Within HSE06 on r2SCAN+rVV10 geometries, perovskite BaTiO3:La,Sc (4 La_Ba + 4 Sc_Ti per 8 f.u.) (one quasi-random structure, cell and atomic positions fully optimized) (remark: not checked against measurements) is found to have an E_form from 0.5 perovskite-type BaTiO3 and 0.5 perovskite-type LaScO3 of 61.9 meV per formula unit.